Formula & System & Functional & Remark & Mixing energy relative to isostructural Hf$_3$ZrS$_8$ and Hf$_3$ZrSe$_8$ sheets [meV atom⁻¹] \\
\hline
Hf$_3$S$_7$SeZr & two-dimensional crystal & PBEsol & doubtful: it includes the strain energy of another functional's geometry & 0.801 \\